Computed values

With LAK on r2SCAN geometries, we obtain for an O atom (bonded to 3 In and 1 Ga; 3.88 Å from the defect) at interstitial H (charge +1; as a hydroxyl; nearest metals Ga at 2.5 Å, Ga at 2.6 Å, In at 2.6 Å, In at 2.7 Å and In at 2.7 Å) in amorphous InGaZnO4 (cooled at 3 K/ps) (remark: such values missed their lab check; a learned potential made the glass) a quadrupole coupling C_Q of ¹⁷O of 4.13 MHz.